DFT results

## adsorbed W monomer on Au(111) stretched biaxially by 3%
r²SCAN+rVV10 results
remark: the adatom is metastable, as it's lower once it enters or rearranges the surface
nearest Au neighbor distance at the minimum-energy binding site: 2.51 Å
zad − z_top(clean) at the lowest-energy site: 1.26 Å
Bader charge at the most stable site: 0.89 e
unsigned Hirshfeld spin moment of the adatom in its ground-state adsorption site: 2.88 μ_B